First-principles data

We ran PBE on Sn3GeSi2N8 in Pm (-0.75% biaxial strain in the (001) plane) and found that its longest distance from Sn to its first shell of neighbours is 2.095 Å and its strain normal to the (001) plane is 0.596 %.
We ran WC on GeSi₃ in P3m1 and found that its volume is 20.7 Å³ per atom.
We ran Stillinger-Weber (force field) on Cd2SSe in Pmn21 and found that its volume is 26.2 Å³ per atom.
When CuCo₂ in P3̄m1 is calculated with PBE (remark: doubtful: it includes the strain energy of another functional's geometry), the formation energy is 0.09 eV per atom.
We ran r2SCAN on Ge₂SSe₃ in P3m1 and found that its density of states within about 0.2 eV of the Fermi level is 0.135 states/eV per atom.
When BaSrTi₂O₆ in Cm is calculated with PBEsol, the formation energy is -3.24 eV per atom.
When SiSn in Cm (+0.75% biaxial strain in the (001) plane) is calculated with GFN1-xTB (tight binding), the energy relative to the unstrained cell is 0.843 meV/atom and the mean in-plane stress, positive in tension is 0.656 GPa.
We ran PET-OMAD-S (machine-learned potential) on YRh₃C in Pm3̄m (uniaxial [111] strain of +3%, laterally clamped) and found that its energy relative to the unstrained cell is 11.32 meV/atom and its uniaxial stress, positive in tension is 8.368 GPa.
We ran PBEsol on MnFePtNi in Pmmm (-2.4% biaxial strain parallel to (001), zero out-of-plane strain) and found that its mean distance to the nearest neighbour is 2.519 Å, its shortest distance from Pt to its first shell of neighbours is 2.519 Å and its longest distance from Pt to its first shell of neighbours is 2.565 Å.
When InAlAsSb in R3m is calculated with SevenNet-l3i5 (machine-learned potential), the formation energy is -0.24 eV per atom.
When PtPdGeSi in Pm is calculated with PET-OMAD-S (machine-learned potential) (remark: without LO-TO splitting), the highest zone-center phonon is 378 cm⁻¹.
When VMoO₅ in P4/n (sheared by +3.6% between the [001] and [110] axes) is calculated with PBEsol, the calculated band gap is 0.00 eV. Experiment gives unstrained VMoO5 (P4/n) an optical gap of 0.9 eV (direct allowed plot, lower of two edges, photoacoustic spectroscopy).